We ran r2SCAN+rVV10 with HSE06 band edges on Ba on K's site in K3Ag3As2 [R-3m] (site 6c at 0 0 0.41, in the growth that favours it most) and found that its formation energy with Fermi level in mid gap is 0.31 eV.
When hydrogen in an interstitial position (H_i) in ZnMgTe2 [P-4m2, No. 115] (in the growth that favours it most) is calculated with r2SCAN+rVV10 with HSE06 band edges, the formation energy with Fermi level in mid gap is 1.89 eV.
We ran r2SCAN+rVV10 with HSE06 band edges on silicon on the selenium site (Si_Se) in SiSe2 (silicon diselenide) [P21/c, No. 14] (site 4e at 0.49 0.19 0.73) and found that its zero phonon line (hole capture at charge -1) is 2.07 eV, its relaxation energy (hole capture at charge -1) is 0.59 eV, its mean phonon energy (hole capture at charge -1) is 25 meV, its classical barrier to nonradiative capture (hole capture at charge -1) is 0.92 eV, its emission peak if radiative (hole capture at charge -1) is 1.48 eV and its emission width at 300 K (hole capture at charge -1) is 0.43 eV.
When a vacant phosphorus site (Va_P) in Ga4CdP4S [R3m, No. 160] (site 3a at 0 0 0.05) is calculated with r2SCAN with HSE06 band edges (remark: further charges may be stable), the transition level above valence band (-1/-2) is 2.22 eV and the transition level below conduction band (-1/-2) is 0.14 eV.
We ran r²SCAN on the VSr2O4Cl(100) surface [Pbcm, No. 57] (terminated by Cl over Sr) and found that its filled surface states above valence top is 0.16 eV and its tensile surface stress averaged over directions is 0.7 N/m.
We ran r²SCAN on AgZn2AlSe4 [I-42m] and found that its volume is 23.7 Å³ per atom.
When the Nb5Ta(010) surface [Cmmm, No. 65] (terminated by 2 Nb over TaNb) is calculated with r²SCAN, the tensile surface stress averaged over directions is 1.2 N/m.
When a defect pair of a zinc atom occupying an aluminum lattice site and a zinc atom occupying an aluminum lattice site (Zn_Al–Zn_Al) in wurtzite aluminum nitride [P63mc, No. 186] is calculated with HSE06 (remark: shallow levels aren't counted), the highest stable charge is 1 e and the lowest stable charge is -2 e.
When magnesium on the tin site (Mg_Sn) in MgSnN2 (magnesium tin nitride) [I-42d, No. 122] is calculated with r2SCAN with HSE06 band edges (remark: further charges may be stable), the zero phonon line (electron capture at charge -1) is 0.77 eV, the relaxation energy (electron capture at charge -1) is 0.41 eV, the mean phonon energy (electron capture at charge -1) is 55 meV, the lower bound on the Huang Rhys factor (electron capture at charge -1) is 7.4 and the classical barrier to nonradiative capture (electron capture at charge -1) is 0.08 eV.
When the PrRbTe4(101) surface [P4/nbm, No. 125] (terminated by Te over Te) is calculated with r2SCAN+rVV10, the surface energy is 0.51 J/m².
When Cl on O's site in quartz-type BAsO4 [P3121] (site 6c at 0.13 0.72 0.29) is calculated with r2SCAN with HSE06 band edges, the transition level above valence band (+1/-1) is 4.02 eV and the transition level below conduction band (+1/-1) is 2.54 eV.
When the YbNdS3(011) surface [Cmcm, No. 63] (terminated by S over S, S and Nd2Yb2) is calculated with r²SCAN, the outer atoms move out from slab middle (S) is -0.25 Å.
When the CoCa2SbO6(010) surface [P21/c, No. 14] (terminated by 2 O over Ca) is calculated with r2SCAN+U, the surface energy is 1.25 J/m².
We ran r2SCAN with HSE06 band edges on the carbon self-interstitial (C_i) in 15R-silicon carbide (in the growth that favours it most) and found that its formation energy with Fermi level at valence band top (charge +2) is 3.87 eV, its formation energy with Fermi level at valence band top (charge +1) is 4.82 eV, its formation energy with Fermi level at valence band top (charge 0) is 6.48 eV, its formation energy with Fermi level at valence band top (charge -1) is 9.22 eV and its formation energy with Fermi level at valence band top (charge -2) is 12.25 eV.
We ran r2SCAN with HSE06 band edges on interstitial Ge in CaMgGe [Pnma] (in the growth that favours it most) (remark: further charges may be stable) and found that its formation energy with Fermi level at valence band top (charge +2) is 3.03 eV, its formation energy with Fermi level at valence band top (charge +1) is 2.65 eV and its formation energy with Fermi level at valence band top (charge 0) is 2.54 eV.
We ran r2SCAN+rVV10 with HSE06 band edges on interstitial In in BaIn2Se4 [Fddd] (in the growth that favours it most) (remark: further charges may be stable) and found that its formation energy with Fermi level in mid gap is 0.20 eV.
We ran r2SCAN with HSE06 band edges on As on Si's site in La2Si2O7 [P1] (site 1a at 0.46 0.87 0.05, in the growth that favours it most) and found that its formation energy with Fermi level at valence band top (charge +1) is -2.39 eV, its formation energy with Fermi level at valence band top (charge 0) is 1.70 eV, its formation energy with Fermi level at valence band top (charge -1) is 4.62 eV, its formation energy with Fermi level at valence band top (charge -2) is 10.63 eV and its formation energy with Fermi level at valence band top (charge -3) is 16.27 eV.
When the InCu2Tm2(100) surface [P4/mbm, No. 127] (terminated by Tm over Cu) is calculated with r²SCAN, the tensile surface stress averaged over directions is 0.9 N/m.
When a vacant selenium site (Va_Se) in Li8N2Se [I41md, No. 109] is calculated with r2SCAN with HSE06 band edges (remark: further charges may be stable), the zero phonon line (hole capture at charge 0) is 1.63 eV, the relaxation energy (hole capture at charge 0) is 0.49 eV, the mean phonon energy (hole capture at charge 0) is 59 meV, the lower bound on the Huang Rhys factor (hole capture at charge 0) is 8.3, the classical barrier to nonradiative capture (hole capture at charge 0) is 0.67 eV and the emission peak if radiative (hole capture at charge 0) is 1.14 eV.
When a defect pair of a gallium atom occupying a magnesium lattice site and an aluminum atom occupying a magnesium lattice site (Ga_Mg–Al_Mg) in MgO (magnesium oxide) [Fm-3m, No. 225] is calculated with r²SCAN, the lowest energy found relative to the nearest pair (charge +2, 4.21 Å apart) is 0.02 eV.
We ran r2SCAN+rVV10 on the ZnCd2Te2Se(310) surface [Cmc21, No. 36] (terminated by CdTe over CdZnTeSe) and found that its outer atoms move out from slab middle (Cd) is -0.67 Å and its outer atoms move out from slab middle (Te) is 0.26 Å.
We ran r²SCAN on a neutral Ca vacancy in CaHfO3 [R-3] (Ca-rich) and found that its change of net moment is 0.0 μB.
When the hexagonal cuprous ferrite(10-10) surface (terminated by CuO2 over 2 Fe, from the bulk band edges) is calculated with r2SCAN+U, the ionization potential is 5.32 eV.
We ran r2SCAN+rVV10 on TeI3Cl [Pmn21, No. 31] and found that its volume is 39.7 Å³ per atom.